Q: What does r²SCAN+rVV10 give for TbPr2Rb3S6 [C2/m, monoclinic]?
A: The hole mass (along b) is 0.68 m_e, the hole mass (along a) is 0.68 m_e and the hole mass (normal to the ab plane) is 3.9 m_e.

Task: estimate the r²SCAN+rVV10 result for Tb2SmCs3Te6 [C2/m, monoclinic].
Answer: hole mass (along b) 0.38 m_e, hole mass (along a) 0.38 m_e and hole mass (normal to the ab plane) 2.6 m_e

Q: What does r²SCAN+rVV10 give for Pu2AgCsS4 [Cmcm, orthorhombic]?
A: The hole mass (along b) is 0.54 m_e, the hole mass (along c) is 0.69 m_e and the hole mass (along a) is 0.82 m_e.

Task: estimate the r²SCAN+U result for MnCaP2O7 [P21/c, monoclinic].
Answer: hole mass (at 13° from [101]) 27 m_e

Q: What does r²SCAN+U give for CrK2Cl3F [Immm, orthorhombic]?
A: The hole mass (along b) is 0.88 m_e.

Task: estimate the DFT-r2SCAN result for KOsOF4 [C2/m].
Answer: hole mass (along b) 0.24 m_e

Q: What does DFT-r2SCAN give for CaBaGeO4 [P21/m, monoclinic]?
A: The hole mass (along b) is 1.1 m_e and the hole mass (at 10° from [101]) is 22 m_e.

Q: What does DFT-r2SCAN give for Ba2Na3B6O12F [P63/m, hexagonal]?
A: The hole mass (in the ab plane) is 1.9 m_e and the hole mass (along c) is 30 m_e.

Q: What does DFT-r2SCAN give for Ba(O2)F [Cm]?
A: The hole mass (at 17° from c) is 1.8 m_e, the hole mass (at 17° from the normal to the bc plane) is 12 m_e and the hole mass (along b) is 15 m_e.

Task: estimate the r²SCAN+rVV10 result for Au2InSbSe4 [P1].
Answer: hole mass (at 19° from [01−1]) 0.49 m_e, hole mass (at 16° from the normal to the bc plane) 0.97 m_e and hole mass (at 17° from [1−1−1]) 1.6 m_e

Q: What does DFT-r2SCAN give for InCuLa2S5 [Cmc21, orthorhombic]?
A: The hole mass (along a) is 0.40 m_e, the hole mass (along c) is 1.3 m_e and the hole mass (along b) is 22 m_e.

Task: estimate the r²SCAN+rVV10 result for RbAg2PSe3S [Cm].
Answer: hole mass (along b) 0.45 m_e, hole mass (at 21° from the normal to the ab plane) 0.52 m_e and hole mass (along [10−1]) 0.65 m_e

Task: estimate the DFT-r2SCAN result for Sr3CaBi2O9 [P-1].
Answer: hole mass (along a) 1.1 m_e and hole mass (at 16° from [111]) 14 m_e

Task: estimate the r²SCAN+U result for CoNa2Cl4 [Pnma, orthorhombic].
Answer: hole mass (along c) 4.5 m_e and hole mass (along b) 34 m_e

Q: What does r²SCAN+U give for FeCuTlF6 [C2, monoclinic]?
A: The hole mass (at 2° from [10−1]) is 30 m_e.

Task: estimate the r²SCAN+rVV10 result for Ta3TeI4Cl3 [P3m1, trigonal].
Answer: hole mass (in the ab plane) 9.3 m_e and hole mass (along c) 10 m_e

Q: What does DFT-r2SCAN give for BaCrO4 [Pnma]?
A: The hole mass (along b) is 2.4 m_e, the hole mass (along c) is 7.2 m_e and the hole mass (along a) is 25 m_e.

Task: estimate the DFT-r2SCAN result for Ca2MnN3 [P-1].
Answer: hole mass (at 8° from b) 1.3 m_e, hole mass (at 15° from the normal to the bc plane) 2.6 m_e and hole mass (at 3° from the normal to the ab plane) 13 m_e

Task: estimate the r²SCAN+rVV10 result for LaAs2 [P21/c, monoclinic].
Answer: hole mass (at 32° from the normal to the ab plane) 0.34 m_e, hole mass (along b) 0.36 m_e and hole mass (at 32° from a) 4.3 m_e

Q: What does DFT-r2SCAN give for Pb2B2S5 [P41212]?
A: The hole mass (in the ab plane) is 1.1 m_e and the hole mass (along c) is 5.5 m_e.

Q: What does DFT-r2SCAN give for Er2TbNa3S6 [C2/m, monoclinic]?
A: The hole mass (along a) is 0.74 m_e, the hole mass (along b) is 0.74 m_e and the hole mass (normal to the ab plane) is 3.0 m_e.

Q: What does r²SCAN+U give for NiCaH3BP2O10 [C2/c, monoclinic]?
A: The hole mass (at 4° from [101]) is 9.3 m_e, the hole mass (along b) is 19 m_e and the hole mass (at 3° from [10−1]) is 20 m_e.

Task: estimate the DFT-r2SCAN result for Cd2GeP4 [Pnma, orthorhombic].
Answer: hole mass (along c) 0.52 m_e, hole mass (along a) 0.53 m_e and hole mass (along b) 1.4 m_e

Task: estimate the DFT-r2SCAN result for VLiNa2S4 [Pmn21, orthorhombic].
Answer: hole mass (along a) 1.3 m_e, hole mass (along b) 2.1 m_e and hole mass (along c) 2.8 m_e